Simulation summary

CsCl-type AlOs, cell and coordinates from the r²SCAN meta-GGA by HSE06 + Boltzmann transport with a constant mean free path (remark: the same calculation in r2SCAN missed its lab check) -> initial slope dρ_H/dB of the ordinary Hall resistivity at 295 K (negative if electron-like) 1.36 ×10⁻¹⁰ m³/C
HfN (hafnium nitride) (Fm-3m), bound O–vacancy pair, with the vacancy on the Hf site,, 3 Hf and 4 N around the oxygen atom by PBEsol on rescaled r2SCAN geometries (remark: not checked against measurements; a site further from the vacancy may bind it more) -> binding energy Eb between the vacancy and the O interstitial (zero-point vibrations omitted, positive if binding is favourable) 0.16 eV, energy released when the vacancy captures an interstitial O atom (positive if exothermic, with r²SCAN zero-point correction) 0.18 eV
tetragonal rutile tin dioxide, point defect Ti_Sn by DD-RSH-CAM (remark: this method missed its lab check on levels) -> emission FWHM at 300 K for electron capture in charge state +1 0.73 eV
α-cristobalite SiO2(101) slab bearing 4.9 single silanols (≡Si-OH) per square nanometer of surface, band of the umbrella of CH3 bonded to O (mixed with the antisymmetric deformation of CH3 bonded to O; 3 modes per cell) at the reacting site after the step O-H* + Si(nPr)(OMe)3 → O-Si(nPr)(OMe)2* + MeOH, lateral cell size 1.6 nm² by r2SCAN+rVV10 (remark: such values missed their lab check in r2SCAN+rVV10; the product may have lower forms) -> harmonic vibrational frequency (intensity-weighted average) 1475 1/cm, harmonic wavenumber with deuterium substituted for hydrogen 1088 1/cm
gaseous SiMe3(CH2Ph)⁺, doublet, cation of: (benzyl)trimethylsilane by ωB97X-D3(BJ) -> q_Hirshfeld(Si) 0.44 e, least positive Hirshfeld charge on one methyl ligand -0.03 e, maximum Hirshfeld charge on a single methyl ligand -0.01 e, Hirshfeld charge on the benzyl ligand 0.62 e, unpaired spin population on silicon from Hirshfeld analysis 0.09, lowest net spin Nα − Nβ on one Me ligand (Hirshfeld partitioning) 0.01
gaseous Si(OMe)2(OEt), name: ethoxodimethoxosilicon by ωB97M-V//ωB97X-D3(BJ) -> Si 3p contribution to the hole orbital after ionisation without geometry relaxation 30 %, O 2p contribution to the hole orbital after ionisation without geometry relaxation 29 %, Si 3s contribution to the hole orbital after ionisation without geometry relaxation 27 %, weight of the vertical-ionisation hole orbital outside the span of the occupied free-atom shells 6 %, r_rms of the orbital vacated on vertical ionisation 1.7 angstrom
(111)-oriented bixbyite In2O3 with a clean surface, ligand transfer O* + BBr3 → O-BBr2* + Br*, which hands Br to a top In atom (originally bonded to 5 O), lateral cell area of 1.78 nm² by rev-vdW-DF2//r2SCAN+rVV10 (remark: not checked against measurements; the ligand ends on another atom) -> ΔE from the separated reactants to the product -1.60 eV, reaction energy from the separated reactants to the product, at the best site found -3.04 eV
thermal ALD of Ru on Ru(0001) from Ru(cymene)(tmm), then O2, then CH3OH, doses: 10 Pa for 2 s then 100 Pa for 10 s then 100 Pa for 10 s, with 5 s purges, cymene: p-cymene, tmm: trimethylenemethane by a mean-field microkinetic model on optB88-vdW//rev-vdW-DF2 (worse than guessing on published processes) (remark: this model missed its lab check; the model has no sink for the precursor's carbon, so any that stays limits growth) -> ALD window lower temperature limit, 50–400 °C scan 200 °C
gas-phase dissociative ionization e⁻ + MoO2(acac)2 → MoO2(acac) + acac⁺ (rearranged) + 2 e⁻, acac: acetylacetonato by B2GP-PLYP-D3(BJ)//ωB97X-D3(BJ) (remark: not checked against measurements) -> thermochemical threshold Eth(0 K) 11.88 eV
(-3 7 -6)/(-3 1 -6) asymmetric GB (θ = 47°) of MoSi2 (C11b) by LAK + Landauer transport (remark: the same calculation in r2SCAN missed its lab check on pure metals' clean boundaries; a lower structure may exist; sensitive to the cell, as the crystal has few channels) -> specific resistance (resistance × area) 38.8 fΩ m², mean electron reflection probability for incidence from the (-3 7 -6) grain 81.0 %, mean electron reflection probability for incidence from the (-3 1 -6) grain 82.4 %, conductance per area from the Landauer formula 0.02104 ×10¹⁵ S/m²
the reaction Al(hfac)(CH3)* → Al(CH3)* + hfac* on Rh(111), hfac: hexafluoroacetylacetonate by rev-vdW-DF2 -> breaking Al-O bond distance at the TS 2.91 angstrom, transition-state imaginary-mode wavenumber with immobile slab atoms, sign dropped 80 1/cm, net Bader charge of the adsorbate at the transition state 0.13 e, ΔE_ZPE‡ for the forward reaction -0.05 eV
the first intermediate in the aqueous cleavage of the In-As bond of In(OH)2(H2O)-AsH2 (a cluster model of InAs) by HBr, 3 further explicit waters, etchant at 1 mol/L, its parts already together, a path on which the metal first binds the new group; at this point: with the bond whole and a new group other than water on the metal by ωB97M-V/SMD//B3LYP-D4 -> Wiberg index of the scissile In–As bond to the leaving group 0.96, IAO atomic charge at the In centre 1.12 e, net atomic charge of the leaving As from IAO population analysis -0.13 e, bond order (Wiberg) of the new In–Br linkage 0.73
single Ir atom on unsupported 1H-phase MoTe2 monolayer with one Mo atom removed, at its final position after adsorption by r2SCAN+rVV10 -> electrons lost by Ir according to Bader charge analysis -0.43 e, m_Hirshfeld(Ir) 0.01 Bohr magnetons, total spin moment M_tot 1 Bohr magnetons, shortest Ir-Te distance 2.45 angstrom
isolated system of one neutral oxygen atom and one neutral technetium atom, lowest electronic state found, head-on collision, vs. center-of-mass energy by scalar-relativistic ωB97M-V (remark: not checked against measurements) -> distance of closest approach r0 at E = 1 eV 1.284 angstrom, distance of closest approach r0 at E = 3 eV 1.245 angstrom, distance of closest approach r0 at E = 10 eV 1.151 angstrom, distance of closest approach r0 at E = 30 eV 1.011 angstrom, distance of closest approach r0 at E = 100 eV 0.820 angstrom, distance of closest approach r0 at E = 300 eV 0.641 angstrom
MoOF* → MoF* + O* on Mo(110) already carrying 8.9 × 10¹⁴ C adatoms/cm², simulation cell of 1.12 nm² in the surface plane by harmonic transition-state theory on r2SCAN+rVV10//rev-vdW-DF2 (remark: the same calculation in rev-vdW-DF2 missed its lab check on clean surfaces' barriers; the surface itself rearranges; the layer rearranges into a higher form than its reference, and a lower one may exist; the layer has a lower arrangement that the search missed; may include a further rebuilding of the surface) -> log₁₀(k_−1/s⁻¹), reverse step, per site with θ = 1 for each reacting adsorbate, T = 300 °C 1.1
zinc blende boron nitride, point defect N_i, charge +1, spin 1, about D2d symmetry, nucleus: B with 4 N at 1.55 to 1.59 Å, 2.87 Å from the atom with the most spin, mean of 8 alike by PBEsol on HSE06 geometries -> isotropic ¹¹B hyperfine coupling constant 0.29 MHz, A_dip(¹¹B) (A∥ = A_iso + 2A_dip) 0.71 MHz, ¹¹B nuclear quadrupole coupling eQV_zz/h -0.27 MHz, N↑ − N↓ in the atom's Voronoi cell 0.000 electrons
gaseous MoBr2(CO)3⁺, doublet, cation of: dibromotricarbonylmolybdenum by ωB97X-D3(BJ) -> q_Hirshfeld(Mo) 0.51 e, Hirshfeld charge on each Br atom 0.02 e, lowest carbonyl ligand Hirshfeld charge q(CO) 0.14 e, most positive stockholder (Hirshfeld) charge on a single carbon monoxide ligand 0.18 e, unpaired spin population on molybdenum from Hirshfeld analysis 0.71, Hirshfeld Nα − Nβ for each Br atom 0.11
nonpolar orthorhombic Pbcn polymorph of Hf0.5Zr0.5O2 in which Gd occupies 6.25% of the metal positions and F occupies 3.12% of the anion positions, relaxed lattice parameters and positions (zero stress), one Hf15Zr15Gd2O62F2 SQS, no configurational averaging by r2SCAN+rVV10 -> effective CN of Gd 5.9, average bond length of Gd 2.271 angstrom, effective CN of Hf 5.8, average bond length of Hf 2.083 angstrom, effective CN of Zr 5.7, average bond length of Zr 2.092 angstrom
gas-phase reaction Si(OMe)3(iPr-amd) → Si(OMe)3 + iPr-amd, iPr-amd: N,N'-diisopropylacetamidinato by PBE0-D3(BJ) -> shortest Si-N distance to the leaving group in the reactant geometry 1.758 angstrom, longest Si–N distance to the leaving group in the reactant 2.597 angstrom, sum of Wiberg-Mayer bond orders to the leaving ligand 0.83, relaxed bond force constant k_relaxed for the bond that dissociates 342 N/m, net Bader charge on the leaving group in the reactant -0.76 e, electronic dissociation energy with fragments kept at their geometries in the reactant 470 kJ/mol
gas-phase dissociative electron attachment e⁻ + HfCl2(NMe2)2 → HfCl(NMe2)2⁻ + Cl by PBE0-D3(BJ)//ωB97X-D3(BJ) (remark: not checked against measurements) -> thermochemical threshold Eth(0 K) 5.05 eV
amorphous TiO2 with 4.1 OH per nm², bis(ethylcyclopentadienyl)ruthenium adsorbed on a full inhibitor layer of acetylacetone (enol) (bound by Hacac + OH* → C5H7O2* + H2O; 2.0 per nm²), less one molecule per cell,, 1.46 nm² cell by ωB97M-V//r2SCAN+rVV10 (remark: not checked against measurements; one patch of a glass that a learned potential made) -> molecular E_ads, negative for exothermic adsorption -1.09 eV
a-In–Ga–Zn–O with cation ratio In:Ga:Zn = 2:1:3, Zn atom (bonded to 3 O at 1.87 to 1.93 Å), non-defective cell, melt-quench realization 1 by r2SCAN with semicore states (remark: such values missed their lab check; a learned potential made the glass) -> ⁶⁷Zn quadrupole coupling C_Q (eQV_zz/h) 56.1 MHz
As DB (AsGaIn back-bonded) near Al2O3/In0.5Ga0.5As(001) with As termination, 1.3 Å into the In0.5Ga0.5As from interface 1, the upper As-terminated (001) face of In0.5Ga0.5As against Al2O3, total charge 0, reaction: As-H + H′2 → As-H′ + HH′ by HSE06 (remark: one path at one site in one model; not checked against measurements) -> energy of the initial state with respect to a lone neutral passivated site and a free H2 molecule 0.17 eV, E(TS) w.r.t. isolated passivated site (q = 0) + gas-phase H2 2.45 eV, final-state energy relative to the isolated neutral passivated site and gas-phase H2 0.70 eV
amorphous InGaZnO4 of low density (5.53 g/cm³), Ga atom (neighbours O at 1.84, 1.84, 1.89, 1.98 and 2.15 Å; nearest metal Zn at 3.03 Å; 2.56 Å from the defect) at interstitial H (charge +1; as a hydroxyl; nearest metals Zn at 2.4 Å, Ga at 2.6 Å, Ga at 2.6 Å, In at 3.1 Å and Zn at 3.2 Å) by r2SCAN ΔSCF (remark: not checked against measurements; a learned potential made the glass; without the cell's charged background, about 0.2 eV higher per unit of positive charge) -> Ga 2p chemical shift in binding energy, referenced to the average of all Ga sites in the defect-free film -0.07 eV